With HSE06 hybrid DFT, we obtain for MgB2C2 (space group P-3m1, No. 164) a calculated minimum direct band gap of 3.97 eV.
With HSE06 hybrid DFT, we obtain for KCd4P3 (space group R-3m, No. 166) a calculated minimum direct band gap of 0.62 eV.
Calculations on LaScS3 (space group Pnma) with HSE06 hybrid DFT yield a calculated minimum direct band gap of 2.79 eV.
Calculations on BaGaH5 (space group Pmn21, No. 31) with HSE06 hybrid DFT yield a calculated minimum direct band gap of 4.52 eV.